Calculated properties

Compound	Space group	Case	Theory	Remark	Result	experiment
WMoP3As	Cm, No. 8	-	RPBE	-	density of states within about 0.4 eV of the Fermi level 0.366 states/eV per atom	-
TiNbSi4	F222, No. 22	Zr_Nb, substitution level 1/6	LDA	-	density of states within about 0.4 eV of the Fermi level 0.272 states/eV per atom	-
ZrZn2Al	P4/mmm, No. 123	Cd_Al, 12.5% Cd-doped	PBE	-	density of states within about 0.4 eV of the Fermi level 0.381 states/eV per atom	-
SrCaIr2O6	Amm2, No. 38	-	PBEsol	-	density of states within about 0.4 eV of the Fermi level 0.506 states/eV per atom; spin polarisation near the Fermi level -1.74 %; largest spin moment on one atom 0.078 μB	-
AlGaNAs	P3m1, No. 156	Ge_Al (4-fold site), 12.5% Ge-doped	PBEsol	-	density of states within about 0.4 eV of the Fermi level 0.132 states/eV per atom	-
Ba3Al2Si2	Immm, No. 71	-	PBEsol	-	density of states within about 0.4 eV of the Fermi level 0.539 states/eV per atom	-
Si7C	R3, No. 146	Al_C, substitution level 1/4	r2SCAN	-	density of states within about 0.4 eV of the Fermi level 0.138 states/eV per atom	-
NiAs-type SnCu	-	Sn_Cu⁰, 32-site supercell	r2SCAN	doubtful	density of states within about 0.4 eV of the Fermi level 0.314 states/eV per atom	-
Ti2TaNbSi4	Pmm2, No. 25	-	PW91	-	density of states within about 0.4 eV of the Fermi level 0.512 states/eV per atom	-
TiAs	P6_3/mmc, No. 194	Ta_Ti, substitution level 1/16	PBE	-	density of states within about 0.4 eV of the Fermi level 0.537 states/eV per atom	-
Os	P6_3/mmc, No. 194	V_Os⁰, (0001)-oriented, in-plane biaxial strain of +1.5%, supercell size 36 atoms	r2SCAN	-	density of states within about 0.4 eV of the Fermi level 0.621 states/eV per atom	-
NaTi2O4	Fd-3m, No. 227	-	PBEsol	-	density of states within about 0.4 eV of the Fermi level 0.328 states/eV per atom	-
FeCoNi	Imm2, No. 44	B_i⁰, 27-site supercell	LDA	doubtful	density of states within about 0.4 eV of the Fermi level 1.389 states/eV per atom; spin polarisation near the Fermi level -7.01 %; net spin moment of the cell 33.23 μB	-
TiMoS4	P-6m2, No. 187	N_S (next to 3 Ti), substitution level 1/16	r2SCAN+D3(BJ)	doubtful: the average over energy may be far from the value at the Fermi level itself, and can even change the other way	density of states within about 0.4 eV of the Fermi level 0.170 states/eV per atom	-
TiSn3S4Te4	R3m, No. 160	-	rev-vdW-DF2	-	density of states within about 0.4 eV of the Fermi level 0.393 states/eV per atom	-
CeCu2Ge2	I4/mmm, No. 139	-	PBEsol	-	density of states within about 0.4 eV of the Fermi level 1.156 states/eV per atom; spin polarisation near the Fermi level 41.92 %; largest spin moment on one atom 0.398 μB	ordered moment 0.74 μB (for Ce, incommensurate magnetic structure, neutron diffraction)
eta-Ta2N3	Pnma	-	PBEsol	-	density of states within about 0.4 eV of the Fermi level 0.275 states/eV per atom	-
NiAgCu2	P3m1	-	r2SCAN	-	density of states within about 0.4 eV of the Fermi level 0.629 states/eV per atom	-
Si4GeC3	P-43m	-	PW91	doubtful	density of states within about 0.4 eV of the Fermi level 0.107 states/eV per atom	-
TiCu	Amm2, No. 38	Zr_Ti (site 3 of 3), 8.33% Zr-doped	PBE	-	density of states within about 0.4 eV of the Fermi level 1.000 states/eV per atom	-
NiPS	P2_13, No. 198	Br_S, substitution level 1/8	PBE	-	density of states within about 0.4 eV of the Fermi level 0.501 states/eV per atom	-
MnFeNi6	P4/mmm	under -2% of biaxial strain in the (001) plane	r2SCAN	-	density of states within about 0.4 eV of the Fermi level 0.516 states/eV per atom; spin polarisation near the Fermi level -38.70 %; largest spin moment on one atom 3.570 μB	-
Li2CdSiGe2	R3m, No. 160	-	LDA	-	density of states within about 0.4 eV of the Fermi level 0.221 states/eV per atom	-
Si3C	P-4m2, No. 115	V_C⁰, (001)-oriented, in-plane biaxial strain of +1.2%, supercell size 32 atoms	AM05	-	density of states within about 0.4 eV of the Fermi level 0.190 states/eV per atom	-
CuAl2-type CrSb2	I4/mcm, No. 140	V_Sb⁰, 24-site supercell	AM05	-	density of states within about 0.4 eV of the Fermi level 0.734 states/eV per atom; spin polarisation near the Fermi level 14.31 %; net spin moment of the cell 16.6 μB; largest spin moment on one atom 2.413 μB	-
Zr2W2C3	R3m	-	LDA	-	density of states within about 0.4 eV of the Fermi level 0.390 states/eV per atom	-
TaNbCo6	P-6m2, No. 187	-	LDA	-	density of states within about 0.4 eV of the Fermi level 1.163 states/eV per atom	-
Si5C3Ge2	Imm2, No. 44	-	MS2	-	density of states within about 0.4 eV of the Fermi level 0.145 states/eV per atom	-
TiMoS2Se2	P3m1	neutral S-on-Se antisite (next to 3 Ti), 24-atom cell	rev-vdW-DF2	doubtful	density of states within about 0.4 eV of the Fermi level 0.268 states/eV per atom	-
NbWS4	P-6m2, No. 187	V_Nb⁰, 24-site supercell	GFN1-xTB (tight binding)	-	density of states within about 0.4 eV of the Fermi level 0.486 states/eV per atom	-
AgAuNi4Sn4	Pm, No. 6	As_Sn (site 2 of 4), 25% As-doped	r2SCAN	-	density of states within about 0.4 eV of the Fermi level 0.392 states/eV per atom	-
Li4BaNaSi2	Pmm2, No. 25	Ga_Li (site 2 of 2), 6.25% Ga-doped	PBE	doubtful	density of states within about 0.4 eV of the Fermi level 0.275 states/eV per atom	-